First-principles data

ordered Ge0.5Si0.5O2 (space group P-421m), Al replacing Ge (AlGe), 1 in 4
functional: vdW-DF-cx
remark: doubtful: it includes the strain energy of another functional's geometry
ΔE_sub: -2.3 eV

Ca3Hg3As2P (space group P-6)
functional: PBE
volume per atom: 24 Å³/atom

monoclinic InGaO3 (space group C2/m), (100) surface, 12.7 Å film
functional: PBEsol
ionisation energy: 6.7 eV

ordered Ba0.5Sr0.5Zr0.5Ti0.5O3 (space group Pmmm)
functional: optB88-vdW
hole effective mass (harmonic mean over directions): 1.384 m_0

TaMoSe4 (space group P-6m2), under -0.75% of biaxial strain in the (0001) plane
functional: rev-vdW-DF2
average DOS within approximately ±0.4 eV of the Fermi level: 0.370 states/eV per atom

Au (gold)
functional: PBE+D3(BJ)
average DOS within approximately ±0.2 eV of the Fermi level: 0.280 states/eV per atom
mean Fermi velocity ⟨v_F⟩: 13.54 10⁵ m/s

fcc elemental ruthenium, substitutional Zn dopant (ZnRu), 1 in 27
functional: PBE
length of lattice vector a: 3.810 Å
average distance from the impurity site to the 12 nearest atoms: 2.741 Å
atomic volume change ΔΩ/Ω_0: 0.181 %

CrSiTe3 (space group R-3), sheet, 1 layer
functional: PET-OMat-S+D3(BJ) (machine-learned potential)
cleavage energy E_cl: 0.4 J/m2

Al2NP (space group R3m), (11-20) surface, 6.9 Å film
functional: HSE06
ionisation energy: 5.7 eV

ordered CdS0.4Se0.4Te0.2 (space group I-4m2)
functional: SevenNet-0 (machine-learned potential)
volume per atom: 30 Å³/atom

ZnSiN2 (space group P3m1)
functional: r²SCAN+D3(BJ)-ATM
bulk modulus: 192 GPa

NbO2 (niobium(IV) oxide) (space group I41/a), Ta replacing Nb (TaNb), 1 in 8
functional: SevenNet-l3i5 (machine-learned potential)
ΔE_sub: -0.6 eV

NbMoS4 (space group P-6m2), neutral antisite Mo on the Nb sublattice (MoNb), 24-atom cell, from the pure elements
functional: r²SCAN+rVV10
remark: doubtful: it includes the strain energy of another functional's geometry
formation enthalpy: 0.5 eV

FeCoSi4 (space group R-3m), (11-20) surface, 7.6 Å film
functional: PBEsol
remark: doubtful
mean nearest-neighbor separation: 2.291 Å
z_max − z_min of the slab's atomic positions: 5.889 Å
shortest interatomic distance: 2.265 Å

Rb2MnS2 (space group Ibam), Ba replacing Rb (BaRb), 12.5% Ba
functional: PBE
cell spin magnetic moment: 19 μB
highest spin magnetic moment among all atomic sites: 4.003 μB

Sn2S3Se (space group Pm), sheet, 2 layers
functional: GLLB-SC
computed VBM–CBM gap: 1.8 eV

ordered W0.75Mo0.25SeTe0.25S0.75 (space group Pm)
functional: PET-OMat-S+D3(BJ) (machine-learned potential)
volume per atom: 20 Å³/atom

WTi3C4 (space group R-3m), neutral interstitial C (C_i), 32-atom cell, from the pure elements
functional: PBEsol
remark: doubtful: it includes the strain energy of another functional's geometry
formation enthalpy: 4.3 eV

NbSTe (space group R3m), sheet, 1 layer
functional: PBE+D3(BJ)
E_form: -0.7 eV per atom

TiSnSe (11-20) surface (space group P3m1), 6.7 Å film
functional: PBEsol
computed VBM–CBM gap: 0.0 eV

In2GaAs3 (space group I-4m2), (100) surface, 8.4 Å film
functional: revTPSS
E_vac − E_CBM: 3.9 eV

TiWCu (space group P3m1), neutral antisite Ti on the W sublattice (TiW), 27-atom cell
functional: r²SCAN
average DOS within approximately ±0.4 eV of the Fermi level: 1.038 states/eV per atom

In2Si2O7 (indium pyrosilicate) (space group C2/m), N replacing O (NO) (site 2 of 3), 14.3% N
functional: PBE
cell spin magnetic moment: 1 μB
highest spin magnetic moment among all atomic sites: 0.261 μB

Ge11Si3 (space group P1), neutral interstitial Si (Si_i), 42-atom cell, Si-rich
functional: r²SCAN
remark: doubtful: it includes the strain energy of another functional's geometry
formation enthalpy: 4.6 eV